Crystal & Case & Theory & Remark & Bond length Si-O [Å] & Bond length Si-C [Å] & Bond length Si-O (to the surface) [Å] & Height above the adsorbate-free surface's top heavy atom [Å] \\
\hline
SiO$_{2}$(101) (α-cristobalite, single SiOH: 4.9 nm⁻²) & Si atom (in C3H9O3Si; bonded to O and 2 C, and to O of the surface) of the adsorbed product of the step O-SiMe3* + O3 → O-SiMe2(OOOMe)* (earlier: SiMe3(NMe2) binds at O-H and loses NMe2 as HNMe2), adsorbed at an areal density of 0.61/nm² & r2SCAN+rVV10 & the product may have lower forms & 1.71 & 1.84 & 1.64 & 1.3 \\